Computed values

Formula	Symmetry	Case	Theory	Remark	Result
aqueous cleavage of the Si-O bond of Si(OPO(OH)2)(OSiH3)2-OSiH3 (a cluster model of SiO2) by acid hydrolysis with H3O⁺	-	with 3 extra explicit water molecules and 1 M etchant, via an associative route	LC-ωPBE-D3(BJ)/SMD//B3LYP-D4	this method missed its lab check; probably too high, as the hydronium must stay beside the bond	ΔG(separated reactants → reactant complex) at 25 °C 4.2 kJ/mol; ΔG‡(TS1) vs. separated reactants (Si–O formation, 25 °C) 62.9 kJ/mol; G(first intermediate, adduct) − G(separated reactants) at 25 °C 51.4 kJ/mol; ΔG of TS2 vs. separated reactants (H transfer, 25 °C) 65.4 kJ/mol; ΔG(separated reactants → adduct Int2) at 25 °C 65.3 kJ/mol; relative Gibbs energy of TS3 (Si-O scission and H transfer, 25 °C, separated reactants = 0) 67.3 kJ/mol
intermediate in the aqueous cleavage of the Si-N bond of SiH(OH)2-NHSiH3 (a cluster model of silicon nitride) by HF	-	3 further explicit waters, etchant at 1 mol/L, associative path; at this point: adduct	B3LYP-D4/C-PCM	-	Si–N_LG distance (LG: leaving group) 2.073 angstrom; Si–F bond distance (new bond) 1.699 angstrom; angle subtended at the central atom by the added group and the leaving group 175 °
fluorinated monoclinic HfO2(-111), with 18.3 F per nm²	-	surface Hf atom (bonded to 4 O and 4 F; 2.4 Å below the adsorbate-free surface's top heavy atom) beside reacted AlMe3 (split into CH3Al (on F) and C2H6 (with no bond to the surface)), coverage 0.76 per nm²	PBEsol ΔSCF on r2SCAN+rVV10 geometries	its lab check passed, but had no case like this; the surface is metastable, as it has a lower form; other products may be lower; less sure, as electrons probably drifted into a level that the hole pulls down; less sure for a transition metal in a compound	XPS chemical shift of Hf 4f7/2 from the substrate component -0.64 eV
interstitial hydrogen in amorphous Ga2O3	-	model 1 (180 atoms/cell)	HSE06 (relaxed in HSE06) + transition-state theory with r2SCAN prefactors	a learned potential made the glass; the activation energy is too high, to judge by measurements	Ea from an Arrhenius fit of the defect diffusivity over 100–400 °C, charge state +1 1.45 eV; Arrhenius pre-exponential of the diffusivity as log10(D0 in cm²/s), q = +1, T = 100–400 °C -0.2
RuB2	Pmmn	-	optB88-vdW//rev-vdW-DF2	not checked against measurements; has imaginary modes	Gibbs formation energy at 200 °C, harmonic phonons -0.261 eV per atom; Gibbs formation energy at 300 °C, harmonic phonons -0.263 eV per atom; Gibbs formation energy at 400 °C, harmonic phonons -0.264 eV per atom
Si(111) terminated with one F per outermost Si atom	-	etch step (*Si)3Si• + SF6(g) → (*Si)3SiF + SF5(g) (the dangling bond taking F from SF6), cell area 1.15 nm²	RPBE//r2SCAN+rVV10	r2SCAN+rVV10 missed its lab check on barriers; semilocal DFT tends to lower or remove radicals' barriers	activation barrier relative to the adsorbed state 0.19 eV; transition-state energy relative to the separated reactants 0.32 eV; activation energy of the reverse reaction, measured from the adsorbed products 1.91 eV; overall barrier height with desorption, max(Ej − Ei) for state j after state i 0.32 eV
the Σ3 (110)/(114)[1-10] asymmetric tilt grain boundary in bcc Nb	-	-	r2SCAN meta-GGA	-	largest interstitial site radius, taken to the nearest atomic centre rather than the atom's surface 2.03 angstrom
unsupported 5-cation-layer ZrO2 (101) slab cleaved from the tetragonal P42/nmc phase	-	hkl for a 3.6 × 3.6 × 5.2 Å cell, ε_biax = +3%, bare	one-shot HSE06 on r2SCAN+rVV10 orbitals and geometries	not checked against measurements	total energy of the uncleaved crystal at matching strain relative to that of undeformed monoclinic bulk (space group P21/c) 136.6 meV per cation
SiF3I adsorbed on Si-terminated tetragonal WSi2(112)	-	-	detailed balance with unit sticking on r2SCAN+rVV10//rev-vdW-DF2	the same calculation in rev-vdW-DF2 missed its lab check on binding energies	log₁₀ of the desorption rate coefficient in s⁻¹ at 200 °C 12.5; log₁₀ of the desorption rate coefficient in s⁻¹ at 300 °C 13.0; log₁₀ of the desorption rate coefficient in s⁻¹ at 400 °C 13.4
SiO2 (amorphous, 4.1 surface OH per nm²)	-	C atom (in C4H12NSi; bonded to 3 H and C; one of 3 alike) of the adsorbed product of the step O-H* + SiH2(NHtBu)2 → O-SiH2(NHtBu)* + tBuNH2, θ = 0.69 nm⁻²	r2SCAN ΔSCF on r2SCAN+rVV10 geometries	not checked against measurements; one small patch, and a learned potential made the glass; the surface is metastable, as it has a lower form; the product may have lower forms	core-level C 1s binding-energy shift (relative to C bonded to 3 H and C in gaseous SiH2(NHtBu)2) -0.17 eV; initial-state part of the C 1s shift (relative to C bonded to 3 H and C in gaseous SiH2(NHtBu)2) 0.46 eV; final-state (screening) part of the C 1s shift (relative to C bonded to 3 H and C in gaseous SiH2(NHtBu)2) -0.63 eV
the reaction Ru(cyclo[C(CHCH3)CHCHCHCH])(dmpd)* → Ru(dmpd)* + cyclo[C(CHCH3)CHCHCHCH]* on Ru(0001)	-	dmpd: 2,4-dimethylpentadienyl	optB88-vdW//rev-vdW-DF2	this method puts whole depositions too far uphill	ΔE of reaction with adsorbates at infinite separation -0.39 eV
IGZO (InGaZnO4)	P2/m, #10	Ga_Zn–Zn_Ga center, cation-ordered structure, lowest-energy configuration for each charge state	r2SCAN meta-GGA	not checked against measurements	lowest principal elastic dipole moment at charge 0 (positive sign: defect expands the lattice) -1.3 eV; intermediate principal elastic dipole component, charge 0 (sign convention: positive = expansive) 0.9 eV; largest eigenvalue of the defect force-dipole tensor at charge 0 (positive when the defect expands the lattice) 1.6 eV
wurtzite ZnO(0001) film sandwiched between two Au(111) electrodes under short-circuit boundary conditions	-	single-domain film of 8 cation layers, sharp interfaces, fcc Au electrodes strained to the film lattice, layer 1 at the interface P points away from	r2SCAN+rVV10	not checked against measurements; an electrode reconstructed	average cation Bader charge in cation layer 1 1.26 e; average cation Bader charge in cation layer 2 1.27 e; average cation Bader charge in cation layer 3 1.27 e; average cation Bader charge in cation layer 4 1.27 e; average cation Bader charge in cation layer 5 1.27 e; average cation Bader charge in cation layer 6 1.27 e
β-Si3N4(0001) with 6.0 OH and 6.0 NH per nm²	-	reaction O-H* + Ru(EtCp)(dmpd) → O-Ru(dmpd)* + EtCpH (Ru(EtCp)(dmpd) = (2,4-dimethylpentadienyl)(ethylcyclopentadienyl)ruthenium), 1.50 nm² cell	optB88-vdW//r2SCAN+rVV10	r2SCAN+rVV10 missed its lab check on barriers; the slab has a lower form	activation energy from the adsorbed state 1.52 eV; transition-state energy relative to the separated reactants 0.38 eV
clean (110) surface of molybdenum	-	reaction [C5H14NSi]* + InMe3 → Me* + [C5H14NSi]InMe2* (InMe3 = trimethylindium) at a full inhibitor layer of (dimethylamino)trimethylsilane (bound by SiMe3(NMe2) → SiC5H14N* + ½ H2; 2.0 per nm²), 1.54 nm² slab cell, gas phase at 10 Pa	transition-state theory on rev-vdW-DF2//r2SCAN+rVV10	not checked against measurements; from a constrained structure, not a true saddle; the product can fall back, so it assumes a further step that takes 1 s; with estimated vibrations	log10 of the net rate per site in s⁻¹ at 150 °C, ignoring competing reactions -17.7; log10 of the net rate per site in s⁻¹ at 250 °C, ignoring competing reactions -17.2; log10 of the net rate per site in s⁻¹ at 350 °C, ignoring competing reactions -16.7
gas-phase NCC⁺ production via e⁻ + HC3N → NCC⁺ + CH + 2e⁻	-	parent molecule: cyanoacetylene	B2GP-PLYP-D3(BJ)//ωB97X-D3(BJ)	this method's mean absolute error is over its lab check's limit	thermochemical threshold Eth(0 K) 20.16 eV
monoclinic arsenic tritelluride	-	point defect P_Te, 4i Wyckoff site, 3 As neighbours, mean distance 2.80 Å	DD-RSH-CAM	this method missed its lab check	upper limit of the stable charge-state range 0.00 e; lowest value of q among the stable charge states -1 e
La/W co-substituted Pca2₁ HfO2 (La on 6.25% of cation sites, W on 3.12% of cation sites)	-	relaxed lattice parameters and positions (zero stress), one Hf29La2WO64 SQS, no configurational averaging	HSE06 on r2SCAN+rVV10 geometries	not checked against measurements	calculated VBM–CBM gap (counting any defect levels) 4.0 eV
gas-phase reaction Zr(OiPr)4 + NH3 → Zr(NH2)(OiPr)3 + iPrOH	-	-	transition-state theory on ωB97M(2)//PBE0-D3(BJ)	not checked against measurements; the saddle lies below the separated products; the barrier from the reactants' complex may be much higher	log10 of the pseudo-first-order rate constant in s⁻¹ at 100 Pa of co-reactant and 200 °C -4.1; log10 of the pseudo-first-order rate constant in s⁻¹ at 100 Pa of co-reactant and 300 °C -3.2; log10 of the pseudo-first-order rate constant in s⁻¹ at 100 Pa of co-reactant and 400 °C -2.6
wurtzite GaN with Mg on 25% of the cation sites and Nb on 12.5% of the cation sites	-	stress-free, one quasi-random Ga30Mg12Nb6N48 cell	r2SCAN meta-GGA	not checked against measurements	c-axis longitudinal speed of sound under open-circuit conditions 7.23 km/s
perovskite BaSnO3	-	(111) film at +2% biaxial strain, space group R-3m	r2SCAN+rVV10	not checked against measurements; functionals give different space groups	calculated VBM–CBM gap 1.2 eV
Ca/Zr co-substituted wurtzite AlN with cation-site fractions of 8.33% Ca and 8.33% Zr	-	(0001) thin film under 0% biaxial strain, one quasirandom Al40Ca4Zr4N48 supercell	r2SCAN meta-GGA	not checked against measurements	lattice parameter a 3.211 angstrom; lattice parameter c 5.057 angstrom
gas-phase dissociation Rh(hfac)(CO)2⁺ → Rh(hfac)(CO)⁺ + CO	-	hfac: hexafluoroacetylacetonato	ωB97M-V//ωB97X-D3(BJ)	not checked against measurements	dissociation energy (T = 0 K) 1.70 eV
vanadium disilicide (VSi2)	P6_222, #180	point defect B_Si	LAK + defect scattering theory	not checked against measurements; only the initial slope, as a whole at.% may add far less	isotropic average of the dilute-limit defect resistivity per at.% 9.55 μΩ cm per at.%